Calculated properties

LaScTa2O8 [Cm] (-2% uniaxial strain along [100]) was studied in MACE-MPA-0 (machine-learned potential), where its total energy per atom referenced to zero strain equals 1.859 meV atom⁻¹ and its longitudinal stress in uniaxial tension (+) or compression (−) equals -2.161 GPa.
Within PBE, monoclinic Ir$_{3}$AgCu$_{4}$Al$_{8}$ [Cm] (-1% (100) biaxial strain) is found to have a V/N of 15.0 Å^3/atom.
BiNbSe4 [P-6m2] was studied in optB88-vdW (remark: without LO-TO splitting), where its highest phonon wavenumber at q = 0 (without LO–TO splitting) equals 245 1/cm.
Cr7MoN8 [Cm] (+1.5% biaxial strain in the (001) plane) was studied in MACE-MPA-0 (machine-learned potential), where its total energy per atom referenced to zero strain equals 3.656 meV atom⁻¹ and its average in-plane stress (tensile positive) equals 4.678 GPa.
Within HSE06, α-CoSO$_{4}$ (external pressure of 1.5 GPa) is found to have a magnetization M of 0.50 Bohr magnetons per atom.
A freestanding sheet of MnNi$_{2}$Cl$_{6}$ was studied in SCAN, where its calculated band gap equals 1.94 eV.
monoclinic ordered Mg$_{0.25}$Zn$_{0.75}$O [Cc] was studied in SevenNet-0 (machine-learned potential), where its formation energy from the elements equals -1.77 eV/atom.
Within MACE-MPA-0 (machine-learned potential), tetragonal BaAl$_{2}$PbO$_{6}$ [P4/mmm] is found to have a V/N of 11.8 Å^3/atom.
Within MACE-MPA-0 (machine-learned potential), tetragonal LaLuAl$_{2}$O$_{6}$ [I-42m] (+3% (001) biaxial strain) is found to have a V/N of 11.0 Å^3/atom.
rhombohedral LiGaS$_{2}$ [R-3m] was studied in PBE, where its lowest q = 0 optical phonon frequency ν$_{opt}$ (minus sign if imaginary) equals 131.8 1/cm.
trigonal ordered Si$_{0.5}$Ge$_{0.5}$ [P3m1] (+2% (10-10) biaxial strain) was studied in PET-MAD-S 1.6 (machine-learned potential), where its lowest q = 0 optical phonon frequency ν$_{opt}$ (minus sign if imaginary) equals 69.48 1/cm.
Within PBE, tetragonal Ba$_{2}$MnFeO$_{6}$ [P4/mmm] (remark: doubtful: it includes the strain energy of another functional's geometry) is found to have a formation energy from the elements of -2.23 eV/atom.